Calculated properties

According to ωB97X-D3(BJ), the entrance-channel complex of the gas-phase SiH3N(CH3)2 + HCOOH → SiH3OCHO + HN(CH3)2 protolysis (singlet) has a H–N distance (bond formed in the reaction) of 1.73 Å and a H-N Mayer bond order (bond formed by the reaction) of 0.12.
At the ωB97X-D3(BJ) level, the reactant-side complex in the vapor-phase MoOCl4 + Si(NH2)(OSiH3)3 reaction producing Mo(NHSi(OSiH3)3)(OH)Cl4 (singlet; second reactant: a molecular model of an amino group on oxide; surface modeled: silicon oxynitride) shows an interatomic distance R(H-N) for the bond cleaved during the reaction of 1.02 Å, a MBO of the H–N bond that breaks in the reaction of 0.91, a Mo–N distance (bond formed in the reaction) of 2.27 Å, a Mo-N Mayer bond order (bond formed by the reaction) of 0.50, a H–O distance (bond formed in the reaction) of 3.38 Å and a H-O Mayer bond order (bond formed by the reaction) of 0.00.